Calculated properties

hybrid DFT (HSE06) run on C13H10Cl2O3S in P-1, #2 finished: calculated min. direct gap = 4.68 eV, calculated E_gap with SO coupling = 4.68 eV